DFT results

Q: What does GGA-PBEsol give for CrBe2 [P6_3/mmc]?
A: The rigidity modulus is 171 GPa and the Young's modulus E is 347 GPa.